{"compound": "RbK₂LaBr₆", "space_group": "R3", "system": "Y substitutional on La (Y_La), 1 in 4", "method": "PBEsol", "calculated width of the largest electronic gap close to EF [eV]": 4.115, "calculated E_LUMO − E_HOMO [eV]": 4.115}
{"compound": "Ta₂VO₆", "space_group": "C2/m", "system": "S substitutional on O (S_O) (next to 1 Ta), 1 in 24", "method": "r2SCAN", "net spin magnetic moment per cell [μ_B]": 12, "maximum local spin moment [μ_B]": 2.403}
{"compound": "Mg₂Al₂Se₃Te₂", "space_group": "P3̄m1", "method": "PBEsol+D3(BJ)", "mean atomic volume [Å³/atom]": 24.5}
{"compound": "TaNbC₂", "space_group": "P31m", "system": "neutral interstitial Nb (Nbᵢ), 36-atom cell", "method": "r2SCAN", "density of states N(E) averaged over approximately EF ± 0.4 eV [states/eV per atom]": 0.454}